First-principles data

When wurtzite AlN with 18.8% Zn on the cation sublattice compensated by V_N on 6.25% of N sites (fully relaxed, single Al39Zn9N45 SQS) is calculated with LDA, the static dielectric constant perpendicular to c at fixed strain is 8.29 and the static dielectric constant along c at fixed strain is 10.11.
We ran r²SCAN+rVV10 on Sc-doped wurtzite AlN with Sc on 41.7% of cation sites ((0001) film, -1% epitaxial strain, one Al28Sc20N48 SQS supercell) (remark: not checked against measurements) and found that its static dielectric constant perpendicular to c at fixed strain is 9.67 and its static dielectric constant along c at fixed strain is 13.06.
When wurtzite AlN co-doped with Zn (25% of cation sites) and Ti (25% of cation sites) (fully relaxed, single Al24Zn12Ti12N48 SQS) is calculated with PBEsol, the static dielectric constant perpendicular to c at fixed strain is 11.62 and the static dielectric constant along c at fixed strain is 14.27.
When wurtzite GaN with Ge on 12.5% of the cation sites and compensating vacancies on 4.17% of the cation sites (stress-free, one quasi-random Ga40Ge6N48 cell) is calculated with HSE06 (remark: not checked against measurements), the static dielectric constant perpendicular to c at fixed strain is 9.45 and the static dielectric constant along c at fixed strain is 10.49.
When wurtzite AlN co-doped with Zn (25% of cation sites) and W (8.33% of cation sites) (fully relaxed, single Al32Zn12W4N48 SQS) is calculated with HSE06, the static dielectric constant perpendicular to c at fixed strain is 10.03 and the static dielectric constant along c at fixed strain is 11.56.
When Sr-doped wurtzite ZnO with Sr on 16.7% of cation sites (fully relaxed, single Zn40Sr8O48 SQS) is calculated with r²SCAN+rVV10 (remark: not checked against measurements), the static dielectric constant perpendicular to c at fixed strain is 9.07 and the static dielectric constant along c at fixed strain is 10.20.
We ran r2SCAN on wurtzite AlN with Y on 8.33% of the cation sites (stress-free, one quasi-random Al44Y4N48 cell) and found that its static dielectric constant perpendicular to c at fixed strain is 8.48 and its static dielectric constant along c at fixed strain is 10.29.
We ran HSE06 on wurtzite GaN with Gd on 41.7% of the cation sites (stress-free, one quasi-random Ga28Gd20N48 cell) (remark: not checked against measurements) and found that its static dielectric constant perpendicular to c at fixed strain is 12.29 and its static dielectric constant along c at fixed strain is 14.69.
We ran PBEsol on wurtzite AlN with Dy on 4.17% of the cation sites (stress-free, one quasi-random Al46Dy2N48 cell) and found that its static dielectric constant perpendicular to c at fixed strain is 8.62 and its static dielectric constant along c at fixed strain is 10.27.
When Sc-doped wurtzite GaN with Sc on 50% of cation sites (fully relaxed, single Ga24Sc24N48 SQS) is calculated with LDA (remark: not checked against measurements), the static dielectric constant perpendicular to c at fixed strain is 11.50 and the static dielectric constant along c at fixed strain is 16.60.
When wurtzite AlN with Li on 4.17% of the cation sites and V on 4.17% of the cation sites (stress-free, one quasi-random Al44Li2V2N48 cell) is calculated with r2SCAN, the static dielectric constant perpendicular to c at fixed strain is 8.60 and the static dielectric constant along c at fixed strain is 10.60.
When B-doped wurtzite AlN with B on 4.17% of cation sites ((0001) film, +3% epitaxial strain, one Al46B2N48 SQS supercell) is calculated with r²SCAN+rVV10 (remark: not checked against measurements), the static dielectric constant perpendicular to c at fixed strain is 8.77 and the static dielectric constant along c at fixed strain is 9.90.
We ran r2SCAN on wurtzite AlN co-doped with Ga (8.33% of cation sites) and Lu (8.33% of cation sites) (fully relaxed, single Al40Ga4Lu4N48 SQS) and found that its static dielectric constant perpendicular to c at fixed strain is 8.39 and its static dielectric constant along c at fixed strain is 9.90.
We ran r²SCAN+rVV10 on wurtzite GaN with Mg on 4.17% of the cation sites and Zr on 4.17% of the cation sites (stress-free, one quasi-random Ga44Mg2Zr2N48 cell) (remark: not checked against measurements) and found that its static dielectric constant perpendicular to c at fixed strain is 9.81 and its static dielectric constant along c at fixed strain is 11.12.
When wurtzite GaN with Er on 41.7% of the cation sites (stress-free, one quasi-random Ga28Er20N48 cell) is calculated with HSE06 (remark: not checked against measurements), the static dielectric constant perpendicular to c at fixed strain is 11.03 and the static dielectric constant along c at fixed strain is 13.69.
When wurtzite Al0.67Sc0.33N with B on 8.33% of the cation sites ((0001) film at -2% biaxial strain, one quasi-random Al28Sc16B4N48 cell) is calculated with r2SCAN (remark: not checked against measurements), the static dielectric constant perpendicular to c at fixed strain is 10.02 and the static dielectric constant along c at fixed strain is 14.28.
When wurtzite AlN with Y on 25% of the cation sites (stress-free, one quasi-random Al36Y12N48 cell) is calculated with LDA, the static dielectric constant perpendicular to c at fixed strain is 10.18 and the static dielectric constant along c at fixed strain is 13.04.
When Lu-doped wurtzite Al0.75Sc0.25N with Lu on 2.08% of cation sites (fully relaxed, single Al35Sc12LuN48 SQS) is calculated with PBEsol, the static dielectric constant perpendicular to c at fixed strain is 9.69 and the static dielectric constant along c at fixed strain is 12.96.
We ran r²SCAN+rVV10 on wurtzite AlN with Sc on 25% of the cation sites ((0001) film at +3% biaxial strain, one quasi-random Al36Sc12N48 cell) (remark: not checked against measurements) and found that its static dielectric constant perpendicular to c at fixed strain is 9.55 and its static dielectric constant along c at fixed strain is 14.26.
We ran HSE06 on wurtzite AlN co-doped with Zn (6.25% of cation sites) and Mo (2.08% of cation sites) (fully relaxed, single Al44Zn3MoN48 SQS) and found that its static dielectric constant perpendicular to c at fixed strain is 8.31 and its static dielectric constant along c at fixed strain is 10.30.
We ran PBEsol on Gd-doped wurtzite AlN with Gd on 8.33% of cation sites (fully relaxed, single Al44Gd4N48 SQS) and found that its static dielectric constant perpendicular to c at fixed strain is 9.09 and its static dielectric constant along c at fixed strain is 11.00.
We ran r2SCAN on wurtzite AlN co-doped with Sr (8.33% of cation sites) and Hf (8.33% of cation sites) (fully relaxed, single Al40Sr4Hf4N48 SQS) and found that its static dielectric constant perpendicular to c at fixed strain is 9.12 and its static dielectric constant along c at fixed strain is 11.54.
When wurtzite AlN co-doped with Sr (12.5% of cation sites) and Sn (12.5% of cation sites) (fully relaxed, single Al36Sr6Sn6N48 SQS) is calculated with HSE06, the static dielectric constant perpendicular to c at fixed strain is 9.41 and the static dielectric constant along c at fixed strain is 10.55.
We ran HSE06 on wurtzite GaN co-doped with Mg (4.17% of cation sites) and Si (4.17% of cation sites) (fully relaxed, single Ga44Mg2Si2N48 SQS) (remark: not checked against measurements) and found that its static dielectric constant perpendicular to c at fixed strain is 9.25 and its static dielectric constant along c at fixed strain is 10.24.
We ran PBEsol on wurtzite AlN co-doped with Mg (6.25% of cation sites) and Mo (2.08% of cation sites) (fully relaxed, single Al44Mg3MoN48 SQS) and found that its static dielectric constant perpendicular to c at fixed strain is 8.81 and its static dielectric constant along c at fixed strain is 10.95.
When wurtzite AlN co-doped with Ca (8.33% of cation sites) and Ti (8.33% of cation sites) ((0001) film, 0% epitaxial strain, one Al40Ca4Ti4N48 SQS supercell) is calculated with r2SCAN (remark: not checked against measurements), the static dielectric constant perpendicular to c at fixed strain is 9.03 and the static dielectric constant along c at fixed strain is 11.37.
We ran PBEsol on wurtzite GaN co-doped with Be (25% of cation sites) and Sn (25% of cation sites) (fully relaxed, single Ga24Be12Sn12N48 SQS) (remark: not checked against measurements) and found that its static dielectric constant perpendicular to c at fixed strain is 12.49 and its static dielectric constant along c at fixed strain is 13.62.
When wurtzite GaN with Zn on 8.33% of the cation sites and Zr on 8.33% of the cation sites ((0001) film at 0% biaxial strain, one quasi-random Ga40Zn4Zr4N48 cell) is calculated with PBEsol (remark: not checked against measurements), the static dielectric constant perpendicular to c at fixed strain is 11.05 and the static dielectric constant along c at fixed strain is 13.79.
We ran PBEsol on wurtzite GaN co-doped with Ca (16.7% of cation sites) and Ta (8.33% of cation sites) (fully relaxed, single Ga36Ca8Ta4N48 SQS) (remark: not checked against measurements) and found that its static dielectric constant perpendicular to c at fixed strain is 11.66 and its static dielectric constant along c at fixed strain is 13.25.
When wurtzite GaN with Sc on 33.3% of the cation sites, with the dopants filling adjacent basal planes in turn (stress-free, Ga32Sc16N48 cell) is calculated with r²SCAN+rVV10 (remark: not checked against measurements), the static dielectric constant perpendicular to c at fixed strain is 10.92 and the static dielectric constant along c at fixed strain is 11.81.
When wurtzite Al0.67Sc0.33N with Y on 8.33% of the cation sites ((0001) film at +1% biaxial strain, one quasi-random Al28Sc16Y4N48 cell) is calculated with r²SCAN+rVV10 (remark: not checked against measurements), the static dielectric constant perpendicular to c at fixed strain is 10.20 and the static dielectric constant along c at fixed strain is 14.85.
We ran PBEsol on wurtzite AlN with Lu on 16.7% of the cation sites ((0001) film at -1% biaxial strain, one quasi-random Al40Lu8N48 cell) (remark: not checked against measurements) and found that its static dielectric constant perpendicular to c at fixed strain is 8.99 and its static dielectric constant along c at fixed strain is 10.99.